Computed values

According to DD-PBE0 on HSE06 geometries, a vacancy on the In sublattice next to Ti incorporated on the In sublattice in bixbyite indium sesquioxide [Ia3̄] (charge -1, spin 1/2, on the In site with 6 O at a mean 2.18 Å and the In site with 6 O at a mean 2.19 Å, about C1 symmetry, nucleus: In with 6 O at 2.13 to 2.23 Å, 4.7 Å from the atom with the most spin) (remark: this charge is never the stable one; the isotropic part lacks core polarization) has an isotropic part of the ¹¹⁵In hyperfine interaction of -19.1 MHz and a ¹¹⁵In anisotropic HF coupling A_aniso (A∥ = A_iso + 2A_aniso) of 0.99 MHz.